r2SCAN+rVV10 on r2SCAN geometries predicts that interstitially incorporated Mo in amorphous HfAl2O5 (defect charge 0, ensemble average over cells) (remark: not checked against measurements; a learned potential made the glass; a saddle is unconfirmed; a lower path may be missing) has an effective migration barrier over 10 Å, measured from the lowest site of 3.37 eV.
r2SCAN+rVV10 gives a free-standing (111) film of 8 cation layers cut from polar orthorhombic (Pca21) Hf0.5Zr0.5O2 (polar axis c, Hf and Zr in alternate planes, in-plane lattice relaxed, with areas as cut, bare) (remark: not checked against measurements) a mean cation–anion bond length in cation layer 1 (numbered from the positively polarized face) of 2.111 angstrom, a mean cation–anion bond length in cation layer 2 (numbered from the positively polarized face) of 2.127 angstrom, a mean cation–anion bond length in cation layer 3 (numbered from the positively polarized face) of 2.128 angstrom, a mean cation–anion bond length in cation layer 4 (numbered from the positively polarized face) of 2.127 angstrom, a mean cation–anion bond length in cation layer 5 (numbered from the positively polarized face) of 2.128 angstrom and a mean cation–anion bond length in cation layer 6 (numbered from the positively polarized face) of 2.127 angstrom.
RPBE on rescaled r2SCAN geometries gives the Ru-O pair (Ru on Cu's site and interstitial O) in copper (Cu) (Fm-3m, cubic) (108-site supercell, pair separation 2.00 Å, 4 common host neighbors, O coordinated by 5 Cu) (remark: not checked against measurements) a pair binding energy (positive when binding is favorable) of 0.031 eV.
RPBE//rev-vdW-DF2 gives CHNC(CH3)NC(ads) on Ir(111) (remark: the same calculation in rev-vdW-DF2 missed its lab check) a formation energy w.r.t. CH4(g) + NH3(g) + H2(g) of 6.19 eV.
r2SCAN+rVV10 gives a (110) superlattice of rutile TiO2 and HfO2 (2 and 2 cation planes in turn, stress-free, space group P-1) (remark: not checked against measurements) a mean bond distance around Ti of 1.944 angstrom, a shortest Ti bond length of 1.808 angstrom, a Ti effective coordination number of 5.1, a maximum displacement of titanium atoms from their ideal sites of 0.25 angstrom, a mean bond distance around Hf of 2.061 angstrom and a shortest Hf bond length of 2.044 angstrom.
HSE06-D3(BJ)//r2SCAN+rVV10 gives the reaction BH* → B* + H* (decomposition of an adsorbed fragment; the group's H moves to a surface Ge atom that is bonded to its site) bridging neighbouring atoms of two dimers in one row (Ge and Ge) on otherwise adsorbate-free Ge(001)-(2×1) (2.56 nm² slab cell) (remark: not checked against measurements; other bonds change too; the surface rearranged as it relaxed) a reaction energy (negative = exothermic) of 0.93 eV.
PBE0-D4//rev-vdW-DF2 predicts that solid Ag(C8H23Si3)(C11H20N2) (C8H23Si3 has SMILES CC[Si-]([Si](C)(C)C)[Si](C)(C)C, C11H20N2 has SMILES CC(C)(C)n1[c-][n+](C(C)(C)C)cc1) (crystalline molecular solid, P-1 symmetry, primitive-cell Z = 2) (remark: the same calculation in rev-vdW-DF2 missed its lab check on differences between like compounds) has a static energy of sublimation ΔE_sub, phonons and molecular vibrations excluded of 137.2 kJ mol⁻¹, a molar enthalpy of sublimation at T = 298 K of 133.4 kJ mol⁻¹ and a D4 contribution to ΔE_sub (static) of 148.3 kJ mol⁻¹.
RPBE//rev-vdW-DF2 gives the reaction CH3C* → CH2C* + H* on Si-terminated C54-TiSi2(111) (remark: not checked against measurements) a reaction energy with each species adsorbed separately of 0.30 eV.
r2SCAN+rVV10 predicts that rock salt AlN with Hf on 12.5% of the cation sites and compensating vacancies on 4.17% of the cation sites (stress-free, one quasi-random Al40Hf6N48 cell) has a volume per cation of 17.57 Å^3.
ωB97M-V//ωB97X-D3(BJ) predicts that gaseous Os(OH)3 (name: trihydroxoosmium) has an energy change on structural relaxation of the cation after vertical ionization of -0.33 eV.
DFT-PBEsol predicts that the band of the Si-H stretch of SiH bonded to two Cl and Si (one mode per cell) at the reacting site after the step SiH2Cl2(g) → SiHCl2* + H* (at the two atoms of one dimer (bare Si and bare Si)) on clean Si(001)-2×1 (2.4 nm² cell) (remark: the product may have lower forms) has an average bond length for the stretching mode of 1.497 angstrom.
DFT (LDA) predicts that zb-Al0.75Sc0.25N:Y with Y on 12.5% of cation sites (σ = 0, single SQS configuration, Al30Sc12Y6N48) (remark: not checked against measurements) has an energy above the wurtzite phase of 120.9 meV per formula unit.